Computed values

Task: estimate the DFT-r2SCAN result for an O atom (bonded to 1 Ga and 2 Zn; to 1 In, 2 Ga and 1 Zn without the defect; 3.10 Å from the defect) at interstitial H (charge +1; as a hydroxyl; nearest metals Zn at 2.4 Å, In at 2.6 Å, Zn at 2.6 Å, Ga at 2.7 Å and In at 2.8 Å) in amorphous multicomponent oxide with In, Ga and Zn cations in a mole ratio of 2:1:1 (remark: not checked against measurements; a learned potential made the glass; includes a lasting rearrangement of the glass; without the cell's charged background, about 0.2 eV higher per unit of positive charge; with the core hole its sign may differ).
Answer: O 1s XPS binding energy shift (initial-state approximation) referenced to the mean of all O sites in the defect-free film 0.38 eV and initial-state contribution to the O 1s binding energy shift, referenced to the same atom with no defect present 0.10 eV

Q: What does DFT-r2SCAN give for an O atom (bonded to 1 In and 4 Zn; 2.64 Å from the defect) at an O vacancy holding one H (charge -1; as H on metal; the missing O was bonded to 2 In and 2 Zn; nearest metals Zn at 1.8 Å, In at 2.0 Å, In at 2.3 Å, Zn at 2.4 Å and Zn at 3.3 Å) in amorphous In-Zn oxide (In:Zn = 1:3) (remark: not checked against measurements; a learned potential made the glass; it may ionize in a larger cell; metals trap two of the electrons, and in HSE06 such forms are almost never as stable as charge +1; without the cell's charged background, about 0.2 eV higher per unit of positive charge; with the core hole its sign may differ)?
A: The O 1s XPS binding energy shift (initial-state approximation) referenced to the mean of all O sites in the defect-free film is -0.16 eV and the initial-state contribution to the O 1s binding energy shift, referenced to the same atom with no defect present is -0.03 eV.

Task: estimate the DFT-r2SCAN result for an O atom (of a hydroxyl; neighbours In at 2.12 Å (which has 6 O), In at 2.30 Å (6 O), In at 2.41 Å (4 O); H at 1.022 Å; 1.02 Å from the defect) at interstitial H (charge -1; as a hydroxyl; nearest metals Zn at 2.6 Å, In at 2.7 Å, In at 2.7 Å, In at 2.7 Å and In at 2.9 Å) in a-InGaZnO4 obtained at a quenching rate of 270 K ps⁻¹ (remark: not checked against measurements; a learned potential made the glass; it may ionize in a larger cell; metals trap two of the electrons, and in HSE06 such forms are almost never as stable as charge +1; without the cell's charged background, about 0.2 eV higher per unit of positive charge; with the core hole its sign may differ).
Answer: O 1s XPS binding energy shift (initial-state approximation) referenced to the mean of all O sites in the defect-free film 0.30 eV and initial-state contribution to the O 1s binding energy shift, referenced to the same atom with no defect present 0.90 eV

Task: estimate the DFT-r2SCAN result for an O atom (bonded to 1 Ga and 2 Zn; 3.00 Å from the defect) at an O vacancy holding two H (charge 0; as two H on metals; the missing O was bonded to 2 In and 1 Ga; nearest metals In at 1.8 Å, Ga at 1.8 Å, In at 2.3 Å, Ga at 3.1 Å and Ga at 3.2 Å) in amorphous multicomponent oxide with In, Ga and Zn cations in a mole ratio of 1:3:2 (remark: not checked against measurements; a learned potential made the glass; with the core hole its sign may differ).
Answer: O 1s XPS binding energy shift (initial-state approximation) referenced to the mean of all O sites in the defect-free film -0.39 eV and initial-state contribution to the O 1s binding energy shift, referenced to the same atom with no defect present 0.03 eV